hybrid DFT (HSE06) predicts that the fluorine-magnesium pair (Fᵢ–Mg(Ga)) in wurtzite gallium nitride (charge -1, spin 1/2, about Cs symmetry, nucleus: F with 1 Mg at 1.85 Å, part of the defect, 2.18 Å from the atom with the most spin) (remark: in a test radical the isotropic part was over 25% off the all-electron value) has a ¹⁹F principal hyperfine coupling constant (smallest in magnitude) of 126 MHz, a ¹⁹F hyperfine A-tensor eigenvalue with the second-largest absolute value of 128 MHz, a largest-magnitude principal value of the ¹⁹F hyperfine tensor of 583 MHz and a core contribution to the ¹⁹F Fermi-contact hyperfine coupling of -102 MHz.